| compound | space group | method | cohesive energy [eV atom⁻¹] |
|---|---|---|---|
| cubic calcium metasilicate perovskite | - | AFQMC | 6.094 |
| CBrN | I4mm | AFQMC | 4.095 |
| CIN | R3m | AFQMC | 4.050 |
| Mg₃BeN₂O | P4/mmm | AFQMC | 4.441 |